Simulation summary

According to transition-state theory on optB88-vdW//r2SCAN+rVV10, trimethoxy(phenyl)silane adsorbed on a-SiO2 with an OH site density of 4.1 sites/nm² (A = 1.45 nm², P = 10 Pa) (remark: not checked against measurements; one patch of a glass that a learned potential made; the slab has a lower form) has a log10 of the equilibrium fractional coverage by the intact molecule at 250 °C, ignoring reactions of -0.2.